DFT results

[r2SCAN+rVV10] ordered WTe0.5Se1.5 [P3m1]: electron band mass = 0.50 m_0
[r2SCAN+rVV10] CsIn2Sn2Br7 [Imm2]: electron band mass = 0.67 m_0
[r2SCAN] AgScSe2 [P-3m1]: electron band mass = 0.66 m_0
[r2SCAN] lanthanum scandium borate [C2/c]: electron band mass = 39.00 m_0
[r2SCAN+rVV10] CdInPS [R3m]: electron band mass = 0.12 m_0
[r2SCAN+U] Ba5Co5O13F [Cc]: electron band mass = 7.30 m_0
[r2SCAN] BaCe2AgS5 [I4/mcm]: electron band mass = 14.00 m_0
[r2SCAN+rVV10] RbHIBr [Pm]: electron band mass = 0.39 m_0